Calculated properties

1. WCaO4 [I4_1/a], manganese atom occupying a calcium lattice site, 1 in every 8 substituted: HSE a 5.242 Å, c 11.31 Å, mean dopant-site bond length (CN = 8) 2.392 Å, relative change in mean atomic volume -1.535 %
2. V2Mg3O8 [Cmce], germanium atom occupying a magnesium lattice site (site 1 of 2), 1 in every 6 substituted: GGA-PBEsol a 6.120 Å, b lattice parameter 11.43 Å, c 8.395 Å, mean dopant-site bond length (CN = 6) 2.176 Å, relative change in mean atomic volume 2.466 %
3. rhombohedral BiAlO3 [R3c], P substituting for Bi, 1 in 8: r²SCAN a 5.363 Å, c 13.49 Å, mean dopant-site bond length (CN = 6) 2.238 Å, relative change in mean atomic volume 1.027 %
4. La3O4At [P4/mmm], Lu substituting for La (4-fold site), 1 in 12: r²SCAN a 4.139 Å, c 9.879 Å, mean dopant-site bond length (CN = 4) 2.158 Å, relative change in mean atomic volume -1.389 %
5. AlMn5Nb4 [P4/mmm]: GGA-PBEsol a 3.025 Å, c 14.83 Å, density 8.240 g/cm^3, mean NN distance 2.588 Å, minimum interatomic distance 2.562 Å
6. CuCoLa2C [P4/mmm], platinum atom occupying a copper lattice site, 1 in every 6 substituted: r²SCAN a 5.312 Å, c 3.600 Å, mean dopant-site bond length (CN = 8) 3.172 Å, relative change in mean atomic volume 0.037 %
7. Pt6Pd4Si5 [C2], Co substituting for Pt (site 5 of 6), 1 in 12: r²SCAN a 5.591 Å, b lattice parameter 29.15 Å, c 3.952 Å, mean dopant-site bond length (CN = 4) 2.341 Å, relative change in mean atomic volume -1.283 %
8. Ti4Nb4Rh [I4/mmm], V substituting for Nb, 1 in 12: r²SCAN a 9.698 Å, c 3.190 Å, mean dopant-site bond length (CN = 8) 2.746 Å, relative change in mean atomic volume -0.984 %